DFT results

[B1WC] monoclinic AgSeO3 (P21/m): computed band-gap energy = 1.79 eV
[SevenNet-0 (machine-learned potential)] tetragonal NdSCl (P4/nmm): elastic constant C44 = 21.49 GPa, Poisson's ratio (Voigt–Reuss–Hill average) = 0.336, longitudinal wave speed cL in a polycrystal = 4.540 km/s, S-wave velocity of the polycrystalline material = 2.256 km/s, Debye temperature derived from elastic moduli = 266.2 K
[HSE06+D3] orthorhombic C4H9NSe3 (P212121): computed smallest direct gap = 1.839 eV, hole effective mass (harmonic mean over directions) = 1.195 m₀
[DFT (PBEsol)] LiBi2NbO6 (R3), R3 order with 71% unlike pairs (remark: doubtful: a label or description may not fit the structure that was computed): energy at which optical absorption first reaches 10 per micrometre = 3.094 eV, R at 589 nm = 22.77 %, 589 nm refractive index = 2.825, extinction coefficient κ (λ = 589 nm) = 0.000, 193 nm refractive index = 2.124, extinction coefficient κ (λ = 193 nm) = 1.991
[r²SCAN+rVV10] tetragonal PtVGeSi (P4mm) (remark: doubtful): average electron speed at the Fermi level = 3.380 10⁵ m/s
[DFT (PBEsol)] monoclinic Zn6S3SeTe2 (Cm): E_f = -0.59 eV atom⁻¹
[HSE06 hybrid DFT] tetragonal Sr2SH2 (I4/mmm): E_f = -1.20 eV atom⁻¹
[HSE06+D3(BJ)] triclinic P4SeO7 (P-1): computed band-gap energy = 4.49 eV
[HSE06 hybrid DFT] trigonal MgW2O6 (P-31m): computed band-gap energy = 0.00 eV
[PET-OMat-S+D3(BJ) (machine-learned potential)] Hg4SSe3 (Pmm2): isotropic shear modulus μ (Hill approximation) = 14.15 GPa, VRH Young's modulus = 38.71 GPa, Poisson's ratio (Voigt–Reuss–Hill average) = 0.368, longitudinal wave speed cL in a polycrystal = 2.953 km/s, S-wave velocity of the polycrystalline material = 1.348 km/s, Debye temperature derived from elastic moduli = 148.0 K
[AM05] rhombohedral Ba2PBr (R-3m) (remark: doubtful: it includes the strain energy of another functional's geometry): E_f = -1.58 eV atom⁻¹
[DFT-LDA] monoclinic Mo4Te7Se (Cm) (remark: doubtful: it includes the strain energy of another functional's geometry): E_f = -0.34 eV atom⁻¹
[DFT (PBEsol)] monoclinic Ge5S2Se2Te (C2/m): E_f = -0.19 eV atom⁻¹
[rVV10] tetragonal CS2 (carbon disulfide) (P42/mnm), (001) in-plane biaxial strain of +2.25%: strain energy = 0.405 meV atom⁻¹, average in-plane stress (tensile positive) = 0.138 GPa
[r2SCAN meta-GGA] rhombohedral Mg7S2Te5 (R3m): hole effective mass (harmonic mean over directions) = 0.593 m₀
[HSE06+D3] α-krypton difluoride, at p = 1.5 GPa: electron effective mass m* = 1.02 m₀